Formula & Symmetry & Functional & Result \\
\hline
Mg$_4$SSe$_2$Te & No. 115 & EV93 & computed energy gap 2.73 eV \\
SnTeS$_4$ & No. 10 & r2SCAN+D3(BJ) & heat of formation -0.26 eV/atom \\